{"formula": "AgSi2P3", "sg": "Cm", "xc": "r2SCAN+D4", "mean atomic volume [Å³ per atom]": 19.2}